Simulation summary

Formula & Space group & Functional & net magnetization [μ_B/atom] \\
\hline
Zn(H2PO2)2 & Pmma & r2SCAN+rVV10 & 0.00 \\
NaV6Se8 & R-3 & r2SCAN+rVV10 & 0.00 \\
Ba2ZnTeO6 & R-3m & r²SCAN & 0.00 \\
Ag2MgSiS4 & Pc & r²SCAN & 0.00 \\